Calculated properties

Ge2 Si2 Ta1 V1 (C2) by DFT (PBEsol) -> formation energy per atom -0.35 eV per atom
B5 N6 Sc1 (P6̄m2) by PBE+D3(BJ) -> formation energy per atom -0.09 eV per atom
Ge1 O2 (P6₄22) by DFT (PBEsol) -> formation energy per atom -1.63 eV per atom [observed: Ge1 O2 (phase not stated): formation enthalpy -580 kJ/mol (298 K)]
Pb1 S2 Zn1 (P6₃mc) by DFT (PBE) (remark: doubtful: it includes the strain energy of another functional's geometry) -> formation energy per atom -0.57 eV per atom
Al2 N5 Sc3 (R3̄m) by DFT (PBEsol) -> formation energy per atom -1.74 eV per atom
Au5 Pd3 Sn8 (P3̄m1) by DFT (r2SCAN) (remark: doubtful: it includes the strain energy of another functional's geometry) -> formation energy per atom -0.30 eV per atom
Ba1 Hf2 O6 Pb1 (P4/mmm) by revPBE (remark: doubtful: it includes the strain energy of another functional's geometry) -> formation energy per atom -2.87 eV per atom
HgZnSiSe4 (I-4) by PET-OMAD-S (machine-learned potential) -> formation energy per atom -0.43 eV per atom
SnSi5C6 (P3m1) by DFT (LDA) -> formation energy per atom 0.00 eV per atom
Pb2ZrTiO6 (I4/m) by DFT (r2SCAN) (remark: doubtful: it includes the strain energy of another functional's geometry) -> formation energy per atom -2.67 eV per atom
Hf1 S8 Sn3 (P2/m) by PBE+D3(BJ) -> formation energy per atom -0.79 eV per atom
HfNiGeSi (Pmn21) by DFT (PBEsol) -> formation energy per atom -0.51 eV per atom
Ni1 Ru2 Si6 (I4/mmm) by DFT (PBEsol) -> formation energy per atom -0.39 eV per atom
Ge2BiGaSe5 (P3m1) by revTPSS (remark: doubtful: it includes the strain energy of another functional's geometry) -> formation energy per atom -0.32 eV per atom
MgZn2S3 (P3m1) by DFT (PBEsol) -> formation energy per atom -1.00 eV per atom
Ba1 Hf2 O6 Sr1 (I4̄2m) by DFT (PBE) -> formation energy per atom -3.38 eV per atom
Ba2 O6 Pb1 Sn1 (P4/mmm) by PW91 -> formation energy per atom -2.04 eV per atom
Al1 As1 In4 P4 (Imm2) by MACE-MPA-0 (machine-learned potential) -> formation energy per atom -0.30 eV per atom
Ag2 Br1 F1 (P4/nmm) by PET-MAD-S 1.6 (machine-learned potential) -> formation energy per atom -0.83 eV per atom
Bi6Te5Se (P3m1) by PBE+D3 (remark: doubtful: it includes the strain energy of another functional's geometry) -> formation energy per atom -0.22 eV per atom
GaSb (Pm-3m) by RPBE -> formation energy per atom 0.15 eV per atom [observed: GaSb (ZnS type, F-43m): formation enthalpy -41.7 kJ/mol (298 K)]
Al6 As6 Ga1 P1 (Cm) by rSCAN (remark: doubtful: it includes the strain energy of another functional's geometry) -> formation energy per atom -0.64 eV per atom
Al2 Cu1 Ru1 (P4/mmm) by DFT (LDA) -> formation energy per atom -0.50 eV per atom
As1 Bi1 Ca4 (I4mm) by DFT (r2SCAN) -> formation energy per atom -1.01 eV per atom
B2 Ir3 Mn2 Pt3 (P4mm) by DFT (r2SCAN) -> formation energy per atom -0.24 eV per atom
Ge2 O6 Ti1 (C2) by MS2 (remark: doubtful: it includes the strain energy of another functional's geometry) -> formation energy per atom -2.12 eV per atom
Hg1 Pb1 S1 Te1 (P3m1) by MACE-MPA-0 (machine-learned potential) -> formation energy per atom -0.27 eV per atom
Mo3 S1 Te7 W1 (Pm) by DFT (r2SCAN) (remark: doubtful: it includes the strain energy of another functional's geometry) -> formation energy per atom -0.28 eV per atom
Al1 F9 Mn1 Sr2 (P2₁) by PBE+U -> formation energy per atom -3.82 eV per atom
Ge1 S2 Sb2 Te2 (R3m) by LAK (remark: doubtful: it includes the strain energy of another functional's geometry) -> formation energy per atom 0.15 eV per atom
Ga1 N6 Sc5 (P2/m) by PET-MAD-S 1.6 (machine-learned potential) -> formation energy per atom -1.87 eV per atom
Li1 Na2 O6 Os2 (R3̄) by DFT (LDA) (remark: doubtful: it includes the strain energy of another functional's geometry) -> formation energy per atom -1.57 eV per atom